Calculated properties

When a Ga substitutional on As in RuTaBaAs2 in No. 119 (on 1 of 10 sublattice sites) is calculated with r2SCAN, the density of states within about 0.4 eV of the Fermi energy is 0.441 states/eV per atom. When ScHf2NiCu2Al3 in Amm2 is calculated with MACE-MPA-0 (machine-learned potential), the Voigt–Reuss–Hill shear modulus is 57.60 GPa, the E_VRH is 147.8 GPa, the Poisson's ratio (Hill) is 0.283, the polycrystalline longitudinal sound velocity is 5.011 km s⁻¹, the polycrystalline shear wave velocity is 2.756 km s⁻¹ and the Debye temperature from elastic constants is 360.9 K. We ran LDA on In5Ir2 in No. 15 (remark: doubtful: it includes the strain energy of another functional's geometry) and found that its formation energy from the elements is -0.1 eV/atom. When a vanadium substitutional on Cr in CrTi2CN2 in No. 107 (11.1% V substitution) is calculated with r2SCAN (remark: not the ground state; doubtful), the a-axis length is 3.000 Å, the length of lattice vector c is 12.64 Å, the mean dopant-site bond length (CN = 6) is 2.133 Å and the change in cell volume per atom is -0.030 %. We ran LDA on In2Hf6N in No. 225 and found that its calculated E_gap is 0.0 eV. When L12 Pt3Cr in No. 221 is calculated with PBEsol+DMFT, the largest screened d-shell local moment in the paramagnetic phase is 3.365 Bohr magnetons and the largest instantaneous d-electron local moment is 3.645 Bohr magnetons. We ran r2SCAN+D3(BJ) on Rh substituting for In (site 2 of 2) in epsilon-InSe in P-6m2 (1 in 16) and found that its a-axis length is 4.022 Å, its length of lattice vector c is 16.58 Å, its mean dopant-site bond length (CN = 4) is 2.442 Å and its change in cell volume per atom is -1.784 %. When an Ag substitutional on Pd (site 1 of 2) in TiAl3-type InPd3 in No. 139 (on 1 of 24 sublattice sites) is calculated with r2SCAN, the a-axis length is 4.141 Å, the length of lattice vector c is 7.492 Å, the mean dopant-site bond length (CN = 12) is 2.852 Å and the change in cell volume per atom is 0.447 %. When Pd9Te17N in No. 160 is calculated with HSE06, the density of states within about 0.4 eV of the Fermi energy is 0.383 states/eV per atom. When Fe5Ir6Ga in C2/m is calculated with PBEsol (remark: not the ground state), the density of states within about 0.4 eV of the Fermi energy is 1.188 states/eV per atom, the degree of spin polarisation around EF is 1.05 % and the maximum local spin moment is 2.406 Bohr magnetons. When Cu substituting for Hg in MgCdHgTe3 in Cm (1 in 6) is calculated with PET-OMAD-S (machine-learned potential), the energy of substitution is 0.5 eV. When In3S4 in No. 12 is calculated with r2SCAN+D3(BJ), the calculated E_gap is 0.0 eV.